Calculated properties

| compound | symmetry | system | functional | remark | result |
|---|---|---|---|---|---|
| zinc-blende CdS | - | Au at the Cd position (AuCd), optimal growth conditions for doping, Au at -0.08 eV and Cd at -1.44 eV on a chemical-potential scale where the pure elements are 0 | r²SCAN with HSE06 band edges | an unsure finite-size correction; not checked against measurements | energy of formation for net charge +3 with the electron chemical potential at the VBM 1.20 eV |
| α-quartz GeO2 | P3121 | interstitial Ar, in the growth that favours it most, with chemical potentials relative to the elements of 0 eV for Ar | r²SCAN with HSE06 band edges | a lower state may be missing; not checked against measurements | energy of formation for net charge +1 with the electron chemical potential at the VBM 1.48 eV; energy of formation for net charge 0 with the electron chemical potential at the VBM 2.74 eV; formation energy ΔE$_{f}$ with the Fermi level at the center of the bandgap 2.74 eV |
| ordered Ga$_{0.5}$Al$_{0.5}$Sb | P$\bar{4}$m2, tetragonal | As at the Al position (AsAl), ordered alloy, under the most favorable growth conditions for the defect, Δμ_As = -0.74 eV and Δμ_Al = -0.48 eV relative to the elemental phases | r²SCAN+rVV10 with HSE06 band edges | not checked against measurements | energy of formation for net charge +2 with the electron chemical potential at the VBM 1.26 eV; energy of formation for net charge +1 with the electron chemical potential at the VBM 1.47 eV; energy of formation for net charge 0 with the electron chemical potential at the VBM 2.10 eV; energy of formation for net charge -1 with the electron chemical potential at the VBM 3.60 eV; energy of formation for net charge -2 with the electron chemical potential at the VBM 5.02 eV; formation energy ΔE$_{f}$ with the Fermi level at the center of the bandgap 2.02 eV |
| rhombohedral Bi$_{2}$Te$_{3}$ | R$\bar{3}$m, rhombohedral | Sr at the Bi position (SrBi), optimal growth conditions for doping, Sr at -4.04 eV and Bi at -0.67 eV on a chemical-potential scale where the pure elements are 0 | r²SCAN+rVV10 with HSE06 band edges + a hydrogenic model with r²SCAN's band mass | not checked against measurements | energy of formation for net charge 0 with the electron chemical potential at the VBM 0.93 eV |